F-Si(100) surface (2×1, 1 F on each dimer atom), etch step (*O)2(*SiF)SiF + HF(g) → (*O)2SiF2 + *SiHF (HF breaking the Si-Si dimer bond; O inserted in two of its back bonds), cell area 1.18 nm²; transition-state theory on RPBE//r2SCAN+rVV10 (remark: r2SCAN+rVV10 missed its lab check on barriers); log10 of the forward rate per vacant site (s⁻¹) from the gas at a reactant partial pressure of 1 Torr and 25 °C: -24.1; log10 of the forward rate per vacant site (s⁻¹) from the gas at a reactant partial pressure of 1 Torr and 250 °C: -12.5; log10 of the forward rate per vacant site (s⁻¹) from the gas at a reactant partial pressure of 1 Torr and 600 °C: -6.3